Simulation summary

Formula & System & Functional & Effective coordination number of Sc & Mean bond length of scandium atoms [Å] & Effective coordination number of Hf & Mean bond length of hafnium atoms [Å] & Effective coordination number of O & Mean bond length of oxygen atoms [Å] \\
\hline
Pca2₁ HfO$_2$ with 6.25% Sc on cation sites, compensated by vacancies on 1.56% of O sites & on a (111) polar-phase template at 0% epitaxial strain, in its own energetically favored orientation, one Hf$_{30}$Sc$_2$O$_{63}$ quasirandom configuration & r²SCAN+rVV10 & 6.2 & 2.135 & 6.7 & 2.128 & 3.4 & 2.128 \\